DFT results

We ran rev-vdW-DF2 on CHCHCHCC adsorbate on RuAl(100), Al-terminated and found that its shortest bond from adsorbate C to surface Al is 1.99 Å, its shortest bond from adsorbate C to surface Ru is 2.41 Å, its longest C-C bond length within the adsorbate is 1.45 Å and its longest C-H bond length within the adsorbate is 1.11 Å.
We ran rev-vdW-DF2 on CH$_{2}$CHCHCH adsorbed on θ-CuAl$_{2}$(001) with Al termination and found that its shortest bond from adsorbate C to surface Al is 2.03 Å, its longest C-H bond length within the adsorbate is 1.11 Å and its longest C-C bond length within the adsorbate is 1.51 Å.